Q: What does r2SCAN give for BaThO3 [Imma]?
A: The mass per unit volume is 7.56 g/cm^3 and the cohesive energy is 6.90 eV/atom.
As measured, BaThO3 (phase not stated) has a density of 7.66 g/cm³.

Task: estimate the HSE06 result for SnSb2O6 [P-31m].
Answer: net spin moment 0.00 μB/atom

Q: What does r2SCAN give for C15 LuNi2?
A: The net spin moment is 0.00 μB/atom.

Q: What does r2SCAN+rVV10 give for NaLiLa2S4 [R-3m]?
A: The mass per unit volume is 3.77 g/cm^3, the formation energy with respect to competing phases is 42 meV/atom and the cohesive energy is 5.05 eV/atom.

Q: What does PBE give for Ti3GaB2 [P2/m]?
A: The net spin moment is 0.00 μB/atom.

Q: What does r2SCAN+U give for CoSnWO6 [P4_2nm]?
A: The ΔHf is -1.90 eV/atom.

Task: estimate the r2SCAN+rVV10 result for Sr3NCl3 [Pm-3m].
Answer: mass per unit volume 3.45 g/cm^3, formation energy with respect to competing phases 162 meV/atom and cohesive energy 4.18 eV/atom

Q: What does r2SCAN+rVV10 give for RaAl2Te4 [P4/nbm]?
A: The mass per unit volume is 5.14 g/cm^3, the formation energy with respect to competing phases is -60 meV/atom and the cohesive energy is 3.78 eV/atom.

Q: What does PBE give for LaIrH6 [R-3m]?
A: The mean atomic volume is 9.8 Å3/atom.

Q: What does r2SCAN give for CsCaCuC4 [I-4m2]?
A: The mass per unit volume is 2.74 g/cm^3, the formation energy with respect to competing phases is 406 meV/atom and the cohesive energy is 5.03 eV/atom.

Q: What does r2SCAN give for FeCo2P [I-4]?
A: The ΔHf is -0.30 eV/atom.

Task: estimate the HSE06 result for ScZr3Cl4 [R-3m].
Answer: theoretical band gap 0.43 eV

Q: What does r2SCAN give for BaSn2 [P-3m1]?
A: The theoretical band gap is 0.00 eV.

Task: estimate the r2SCAN result for Sr2Mn3NiAs4 [C2/m].
Answer: ΔHf -0.81 eV/atom

Task: estimate the HSE06 result for AcSn2Br7 [C2/c].
Answer: theoretical smallest direct gap 3.48 eV

Task: estimate the r2SCAN+U result for LiVF3 [P6_322].
Answer: mean atomic volume 10.4 Å3/atom

Q: What does optB86b-vdW give for Pt3Te2Se4 [C2/m]?
A: The mass per unit volume is 9.61 g/cm^3, the formation energy with respect to competing phases is 18 meV/atom and the DOS at EF is 0.36 per eV per atom.

Task: estimate the r2SCAN result for BaSrTiO4 [C2/m].
Answer: theoretical smallest direct gap 4.48 eV

Task: estimate the r2SCAN+rVV10 result for LiGaTe2 [Pna2_1].
Answer: mass per unit volume 4.66 g/cm^3, formation energy with respect to competing phases -15 meV/atom and cohesive energy 3.13 eV/atom

Task: estimate the r2SCAN result for Sc5As3P [P6_3/mcm] (remark: the magnetic order is undecided).
Answer: net spin moment 0.16 μB/atom

Q: What does r2SCAN+U fit to orders give for NiVO3 [Cmcm] (transition: Néel)?
A: The Weiss constant from a fit to ordered spin states is 27 K.
In the lab, NiVO3 (triclinic distorted ilmenite, P-1) shows a Curie-Weiss temperature of -129.5 K (dc susceptibility).

Q: What does r2SCAN+U give for BeMoF6 [R-3]?
A: The mean atomic volume is 10.9 Å3/atom.

Q: What does r2SCAN+rVV10 give for ZrOS [R-3m]?
A: The ΔHf is -2.77 eV/atom.

Task: estimate the r2SCAN result for BaGdAuSe3 [Cmcm].
Answer: rigidity modulus 23 GPa and Young modulus 60 GPa

Task: estimate the rev-vdW-DF2 result for vacancy-ordered double perovskite Cs2ZrBr6.
Answer: ΔHf -1.73 eV/atom
When Cs2ZrBr6 (Fm-3m) is measured, the formation enthalpy is -1665 kJ/mol (298 K).

Q: What does r2SCAN give for MnRuO4 [I4_1md]?
A: The net spin moment is 0.00 μB/atom.

Task: estimate the r2SCAN+rVV10 result for CdSnP2 chalcopyrite.
Answer: net spin moment 0.00 μB/atom

Task: estimate the HSE06 result for K2HgSnTe4 [I-42m].
Answer: theoretical smallest direct gap 1.58 eV, mass per unit volume 5.31 g/cm^3 and formation energy with respect to competing phases -8 meV/atom

Q: What does r2SCAN give for U2Ni12P7 [P-6] (remark: the magnetic order is undecided)?
A: The maximum local moment m_max is 2.07 μB, the magnetization is 0.01 T, the spin polarization ratio at the Fermi energy (absolute value) is 9 % and the energy advantage of parallel spin alignment over the best alternative arrangement is -9 meV per magnetic atom.

Task: estimate the r2SCAN+U result for SrMn3O4 [R-3m].
Answer: mass per unit volume 5.34 g/cm^3 and formation energy with respect to competing phases 82 meV/atom

Q: What does r2SCAN+U give for Ag2CoF7 [P-1]?
A: The net spin moment is 0.00 μB/atom.

Q: What does PBEsol give for Lu2Co9Pt7 [I4/mmm]?
A: The mean atomic volume is 13.4 Å3/atom.